Crystal, System, Functional, Remark, Result
beta-Si3N4 (0001) with 6.0 OH and 6.0 NH groups per nm², "reaction O-H* + MoCl5 → O-MoCl4* + HCl at a full inhibitor layer of (dimethylamino)trimethylsilane (bound by SiMe3(NMe2) + H* → SiC3H9* + C2H7N; 2.0 per nm²), less one molecule per cell,, 1.50 nm² periodic slab model", r²SCAN+rVV10, not checked against measurements; the slab has a lower form, "reaction energy before product desorption, relative to the separated reactants -0.85 eV; energy of the separated products relative to the separated reactants -0.63 eV"
pristine W(110), "reaction SiH3(nBu) → C4H11Si* + H* (by C-H scission; SiH3(nBu) = butylsilane), surface cell area 1.13 nm², p = 10 Pa", transition-state theory on rev-vdW-DF2//r²SCAN+rVV10, this method missed its lab check on sticking probabilities; a lower path may exist; assumes that the H is carried off; with estimated vibrations, "log10 of the site-normalized net reaction rate in s⁻¹ at 150 °C, with competing channels neglected 4.0; log10 of the site-normalized net reaction rate in s⁻¹ at 250 °C, with competing channels neglected 4.4; log10 of the site-normalized net reaction rate in s⁻¹ at 350 °C, with competing channels neglected 4.4; log10 of the site-normalized net reaction rate in s⁻¹ at 450 °C, with competing channels neglected 4.3"